We ran binary-encounter-Bethe (BEB) theory on Hartree-Fock orbitals with an ωB97M-V threshold on gaseous TaCl3(OMe) (name: trichloro(methoxo)tantalum) (remark: not checked against measurements; Hartree-Fock's electronic state may differ from DFT's) and found that its k_ion (Maxwellian electrons, kBT = 2 eV) is 4.5e-16 m³/s, its k_ion (Maxwellian electrons, kBT = 3 eV) is 3.2e-15 m³/s, its k_ion (Maxwellian electrons, kBT = 5 eV) is 2.1e-14 m³/s and its k_ion (Maxwellian electrons, kBT = 10 eV) is 1.1e-13 m³/s.